Computed values

## Sr4Mg3 (Cmmm), Li substituting for Mg, 1 in 12
r2SCAN results
electronic DOS in a window of about ±0.4 eV centered on the Fermi energy: 1.022 states/eV per atom

## Ge2Si5C5 (P3m1, No. 156), gallium-for-silicon substitution (Ga_Si) (site 3 of 5), 1-in-20 replacement
HISS results
electronic DOS in a window of about ±0.4 eV centered on the Fermi energy: 0.079 states/eV per atom

## HfZr3Al2C2 (P3m1, No. 156)
HSE06 results
electronic DOS in a window of about ±0.4 eV centered on the Fermi energy: 0.257 states/eV per atom

## NbMoCo6 (Pmm2, No. 25), iron-for-molybdenum substitution (Fe_Mo), 1-in-4 replacement
r2SCAN results
electronic DOS in a window of about ±0.4 eV centered on the Fermi energy: 0.840 states/eV per atom
degree of spin polarisation around E_F: -40.41 %
net magnetic moment of the simulation cell (spin only): 30.17 μB
max. atomic spin moment m_s: 3.059 μB

## V6IrNi (Pm-3, No. 200), manganese-for-iridium substitution (Mn_Ir), 1-in-4 replacement
OFR2 results
electronic DOS in a window of about ±0.4 eV centered on the Fermi energy: 0.968 states/eV per atom

## HfPt6Ag (P4/mmm)
AM05 results
electronic DOS in a window of about ±0.4 eV centered on the Fermi energy: 0.790 states/eV per atom

## Ti4C2PSe (P-6m2, No. 187), neutral titanium monovacancy (V_Ti) (site 1 of 2), simulation box of 32 atoms
r2SCAN results
electronic DOS in a window of about ±0.4 eV centered on the Fermi energy: 0.414 states/eV per atom

## β1-Cu3Al, antimony-for-aluminum substitution (Sb_Al), 1-in-8 replacement
WC results
electronic DOS in a window of about ±0.4 eV centered on the Fermi energy: 0.268 states/eV per atom